Computed values

When tantalum impurity atoms dissolved in dinickel silicide (Pnma, No. 62) (chemical potentials bounded by the elemental phases or spontaneous vacancy formation, competing compounds not considered) is calculated with RPBE on r²SCAN geometries (remark: not checked against measurements; the whole cell distorts, so it may depend on the cell's size; this route is in doubt), the equilibrium activation energy for diffusion by the interstitial mechanism, relative to its most stable site (Ni-rich limit) is 4.98 eV and the equilibrium activation energy for diffusion by the interstitial mechanism, relative to its most stable site (Si-rich limit) is 4.78 eV.

We ran PBEsol on r²SCAN geometries on rhenium impurity atoms dissolved in molybdenum disilicide (I4/mmm, No. 139) (chemical potentials bounded by the elemental phases or spontaneous vacancy formation, competing compounds not considered) (remark: not checked against measurements; may not be converged with the cell's size; this route is in doubt) and found that its equilibrium activation energy for diffusion by the interstitial mechanism, relative to its most stable site (Mo-rich limit) is 8.62 eV and its equilibrium activation energy for diffusion by the interstitial mechanism, relative to its most stable site (Si-rich limit) is 10.42 eV.

We ran RPBE on r²SCAN geometries on tungsten impurity atoms dissolved in hafnium carbide (Fm3̄m, No. 225) (chemical potentials bounded by the elemental phases or spontaneous vacancy formation, competing compounds not considered) (remark: not checked against measurements) and found that its equilibrium activation energy for diffusion by the interstitial mechanism, relative to its most stable site (Hf-rich limit) is 9.80 eV and its equilibrium activation energy for diffusion by the interstitial mechanism, relative to its most stable site (C-rich limit) is 10.92 eV.

When chromium impurity atoms dissolved in zirconium diboride (P6/mmm, No. 191) (chemical potentials bounded by the elemental phases or spontaneous vacancy formation, competing compounds not considered) is calculated with optB86b-vdW on r²SCAN geometries (remark: not checked against measurements; may not be converged with the cell's size; this route is in doubt), the equilibrium activation energy for diffusion by the interstitial mechanism, relative to its most stable site (Zr-rich limit) is 6.85 eV and the equilibrium activation energy for diffusion by the interstitial mechanism, relative to its most stable site (B-rich limit) is 10.01 eV.

When antimony impurity atoms dissolved in cobalt disilicide (Fm3̄m, No. 225) (chemical potentials bounded by the elemental phases or spontaneous vacancy formation, competing compounds not considered) is calculated with PBEsol on r²SCAN geometries (remark: not checked against measurements; a lower, disordered structure isn't counted; this route is in doubt), the equilibrium activation energy for diffusion by the interstitial mechanism, relative to its most stable site (Co-rich limit) is 4.87 eV and the equilibrium activation energy for diffusion by the interstitial mechanism, relative to its most stable site (Si-rich limit) is 4.01 eV.

When manganese impurity atoms dissolved in dimolybdenum carbide (Pbcn, No. 60) (chemical potentials bounded by the elemental phases or spontaneous vacancy formation, competing compounds not considered) is calculated with PBEsol on r²SCAN geometries (remark: not checked against measurements; this route is in doubt), the equilibrium activation energy for diffusion by the interstitial mechanism, relative to its most stable site (Mo-rich limit) is 4.19 eV and the equilibrium activation energy for diffusion by the interstitial mechanism, relative to its most stable site (C-rich limit) is 4.49 eV.

We ran RPBE on r²SCAN geometries on manganese impurity atoms dissolved in rhodium silicide (Pnma, No. 62) (chemical potentials bounded by the elemental phases or spontaneous vacancy formation, competing compounds not considered) (remark: not checked against measurements) and found that its equilibrium activation energy for diffusion by the interstitial mechanism, relative to its most stable site (Rh-rich limit) is 2.74 eV and its equilibrium activation energy for diffusion by the interstitial mechanism, relative to its most stable site (Si-rich limit) is 3.78 eV.

When nickel impurity atoms dissolved in titanium (P6₃/mmc, No. 194) is calculated with optB86b-vdW on r²SCAN geometries (remark: the same calculation in r2SCAN missed its lab check), the activation energy for interstitial diffusion at equilibrium, referenced to the most stable site is 1.38 eV.

When bismuth impurity atoms dissolved in tungsten mononitride (Pm3̄m, No. 221) (chemical potentials bounded by the elemental phases or spontaneous vacancy formation, competing compounds not considered) is calculated with r2SCAN (remark: not checked against measurements; this route is in doubt), the equilibrium activation energy for diffusion by the interstitial mechanism, relative to its most stable site (W-rich limit) is 4.93 eV and the equilibrium activation energy for diffusion by the interstitial mechanism, relative to its most stable site (N-rich limit) is 5.88 eV.

We ran r2SCAN on dissolved Cr in TaN (P-62m) (rich limits set by the pure elements or spontaneous vacancies, ignoring other compounds) (remark: not checked against measurements; may not be converged with the cell's size; this route is in doubt) and found that its equilibrium activation energy for diffusion by the interstitial mechanism, relative to its most stable site (Ta-rich limit) is 7.59 eV and its equilibrium activation energy for diffusion by the interstitial mechanism, relative to its most stable site (N-rich limit) is 10.29 eV.

When dissolved Pd in VN (P-6m2) (rich limits set by the pure elements or spontaneous vacancies, ignoring other compounds) is calculated with optB86b-vdW on r²SCAN geometries (remark: not checked against measurements), the equilibrium activation energy for diffusion by the interstitial mechanism, relative to its most stable site (V-rich limit) is 8.60 eV and the equilibrium activation energy for diffusion by the interstitial mechanism, relative to its most stable site (N-rich limit) is 11.34 eV.

We ran r2SCAN on dissolved Ga in TiN (Fm-3m) (rich limits set by the pure elements or spontaneous vacancies, ignoring other compounds) (remark: not checked against measurements) and found that its equilibrium activation energy for diffusion by the interstitial mechanism, relative to its most stable site (Ti-rich limit) is 8.48 eV and its equilibrium activation energy for diffusion by the interstitial mechanism, relative to its most stable site (N-rich limit) is 10.69 eV.